Calculated properties

With PET-OMat-S (machine-learned potential), we obtain for Os3As2 in P-3m1 a lowest optical phonon frequency at Γ (imaginary shown as negative) of 76.28 cm⁻¹.

Calculations on Hg2Zn4S5Se in R3m with CAM-B3LYP yield a lowest optical phonon frequency at Γ (imaginary shown as negative) of 25.61 cm⁻¹.

Calculations on CsRbTeF6 in P3 with GGA-PBEsol yield a lowest optical phonon frequency at Γ (imaginary shown as negative) of 39.45 cm⁻¹, an ε∞ (isotropic average) of 2.478, a zero-frequency electronic refractive index (directional average) of 1.574 and a birefringence (ne − no) of -0.054.

Calculations on LaTaGe in P4/nmm with PET-OMat-S (machine-learned potential) yield a lowest optical phonon frequency at Γ (imaginary shown as negative) of 77.05 cm⁻¹.